CuCo2Te4 in I41/amd, Br substituting for Te, 1 in 16 by HISS -> density of states N(E) averaged over approximately EF ± 0.4 eV 0.203 states/eV per atom